Computed values

With PBEsol, we obtain for BaNiCu2 [R-3m] an incompressibility of 65 GPa. With SevenNet-l3i5 (machine-learned potential), we obtain for MnFeZrGe2 [I-4m2] (at p = 1.5 GPa) a volume of 15 Å^3/atom. With mBEEF, we obtain for BaAg2SiS3Se [P2_1] a CBM effective mass of 0.25 m0. With AM05, we obtain for Ta2As2P [Cm] (remark: doubtful: it includes the strain energy of another functional's geometry) an E_f of -0.4 eV/atom.